Simulation summary

UIrGa5 intermetallic [P4/mmm]; PBEsol (remark: without LO-TO splitting); top optical phonon 248 cm⁻¹
Hf2 Se4 Te6 Zr3 [Cm], -4.5% uniaxial strain along [100]; r2SCAN+D3(BJ); lattice constant a 23.09 Å; lattice constant b 3.891 Å; lattice constant c 9.726 Å; density 6.672 g/cm³; mean distance to the nearest neighbour 2.737 Å; shortest distance from Hf to its first shell of neighbours 2.655 Å
Sb4As2TeS3 [Cm], +0.8% uniaxial strain along [010]; HSE06+D3; volume 25.8 Å³ per atom
Li4MnTe4 (lithium manganese telluride) [I-42m]; AM05; net moment 0.33 μB per atom
Hf3Nb3Pt2 intermetallic [Pmm2], -4.5% uniaxial strain along [010], other dimensions held; HSE06; calculated band gap 0.00 eV
Al2 S5 Se1 Zn3 [R3]; LDA (VWN); calculated smallest direct gap 2.158 eV
C5 Os1 Se5 [C2/c]; rVV10; hole mass (harmonic mean over directions) 1.065 m_e
RbCo3O6 (rubidium cobalt oxide) [C2/m], +2% biaxial strain in the (010) plane, other dimensions held; PBEsol; density of states within about 0.2 eV of the Fermi level 0.670 states/eV per atom; spin polarisation near the Fermi level -87.93 %; largest spin moment on one atom 0.547 μB; energy relative to the unstrained cell 4.900 meV/atom; mean in-plane stress, positive in tension 3.202 GPa
LiCaCl3 (lithium calcium chloride) [Cmc2_1], +3.38% shear strain between [001] and [010]; rev-vdW-DF2; energy relative to the unstrained cell 1.125 meV/atom; shear stress 0.478 GPa
PtCu4In intermetallic [P-6m2], on the lattice of PtNi4In; r2SCAN; density of states within about 0.2 eV of the Fermi level 0.336 states/eV per atom
Mn16PbGe (manganese lead germanide) [C2/m]; AM05; volume 11.1 Å³ per atom
Zn3Bi2 intermetallic [P-3m1]; PBEsol; bulk modulus 53 GPa
L12 VPt3, +2% biaxial strain in the (001) plane; PBEsol+DMFT; largest lasting moment of a d shell in the paramagnet 1.331 μB; largest instantaneous moment of a d shell 2.206 μB; mass enhancement of the quasiparticles 2.059
HgInGa4Se8 [P-42m]; PBEsol; density of states within about 0.4 eV of the Fermi level 0.284 states/eV per atom; shear modulus (Hill average) 10.57 GPa; Young's modulus (Hill average) 28.48 GPa; elastic constant C11 42.62 GPa; elastic constant C12 26.77 GPa; elastic constant C13 25.75 GPa
NiAs-type BaO [P6_3/mmc], -2.4% biaxial strain in the (11-20) plane; r2SCAN; onset of strong absorption (10 per μm) 4.116 eV; reflectance at 589 nm 13.55 %; refractive index at 589 nm 2.165; extinction coefficient at 589 nm 0.000; refractive index at 193 nm 2.292; extinction coefficient at 193 nm 0.937 [lab value: unstrained BaO (Fm-3m): refractive index 1.883 (extrapolated to infinite wavelength)]
Al1 Na1 S4 Si1 [I-4]; RPA@r2SCAN; energy of formation -1.26 eV per atom